HSE06 ΔSCF on r2SCAN+rVV10 geometries run on (101) surface of α-cristobalite SiO2 with a single-silanol density of 4.9 nm⁻², C atom (in C9H23HfN3; bonded to H, N and C) of the adsorbed product of the step O-Hf(NEtMe)3* + H → O-Hf(NEtMe)2(NMeCHMe)* + H2 (earlier: Hf(NEtMe)4 binds at O-H and loses NEtMe as HNEtMe), coverage 0.61 per nm² (remark: its lab check passed, but had no case like this; the product may have lower forms; about the mean of a spin-split line) finished: C 1s binding energy (referenced to the vacuum level of the adsorbate-free surface, calibrated to one measured line) = 289.85 eV